First-principles data

Crystal	System	Method	Remark	Result
H-terminated Si(100)-(2×1) (one H per dimer atom)	C atom (in C13H17HfO; bonded to 3 C and Hf; one of 2 alike) of the adsorbed product of the step Si-H* + Hf(MeCp)2Me(OMe) → Si-Hf(MeCp)2(OMe)* + CH4, surface concentration Γ = 0.85 nm⁻²	r2SCAN ΔSCF on r2SCAN+rVV10 geometries	its lab check passed, but had no case like this; the product may have lower forms	core-level C 1s binding energy (from the vacuum level of the adsorbate-free surface, calibrated to one measured line) 289.74 eV
reaction cyclo[C(CH3)CH2CH2CHCH]* → MeCpH* + H* on Rh(211)	MeCpH: 1-methylcyclopentadiene	rev-vdW-DF2	this method missed its lab check	activation barrier from the adsorbed reactant 0.18 eV